## In3Ga5N8 (space group Pm), +1.5% biaxial strain in the (001) plane, other dimensions held
HSE06@PBE results
theoretical bandgap energy: 1.74 eV

## LiCu2 (space group P-3m1)
DFT (r2SCAN) results
DOS within ~0.2 eV of EF: 0.276 states/eV per atom
average electron speed at the Fermi level: 9.883 10⁵ m/s

## ordered PbHf0.5Zr0.5O3 (space group R3m), under biaxial strain of +2.4% in the (11-20) plane, other dimensions fixed
DFT-PBE results
remark: doubtful
hole effective mass (harmonic mean over directions): 1.832 m_e

## ordered ZnS0.5Se0.5 (space group P-4m2)
DFT-PBEsol results
lowest zone-center optical phonon frequency (negative if imaginary): 69.44 cm⁻¹

## K2NaBiF6 (space group P4/mmm)
PET-MAD-S 1.6 (machine-learned potential) results
lowest zone-center optical phonon frequency (negative if imaginary): -61.60 cm⁻¹

## LiAg3Cl4 (space group C2/m)
DFT-PBE results
mean atomic volume: 21.0 Å³ per atom

## NaS (space group Pm-3m)
PET-MAD-S 1.6 (machine-learned potential) results
heat of formation: -0.61 eV/atom
measured: Na2S2 (P-62m): formation enthalpy = -397 kJ/mol (298 K)

## KLaTi2O6 (space group P4/mmm)
DFT (LDA) results
remark: doubtful: it includes the strain energy of another functional's geometry
heat of formation: -3.43 eV/atom

## ScNb2VB4 (space group P1), 50% unlike-species pairs, P1 ordering
vdW-DF-cx results
DOS within ~0.4 eV of EF: 0.433 states/eV per atom

## Ni3Ga (space group Pm-3m)
DFT-PBE results
remark: doubtful: it includes the strain energy of another functional's geometry
heat of formation: -0.27 eV/atom

## IrCuAl2 (space group P4mm)
DFT-PBEsol results
mean atomic volume: 13.7 Å³ per atom

## Ti6AlSiC4 (space group P-6m2), (0001) plane strained biaxially by -1.5%
DFT-PBEsol results
unit-cell parameter a: 3.003 Å
c-axis length: 18.17 Å
mass per unit volume: 4.567 g cm⁻³
mean NN distance: 2.189 Å
shortest bond length from Al to its first coordination sphere: 2.863 Å
longest Al–X distance (X = first-shell neighbor): 3.003 Å
measured: unstrained Ti3Si0.5Al0.5C2 (alloy, P63/mmc): density = 4.35 g/cm³ (polycrystal, 298 K)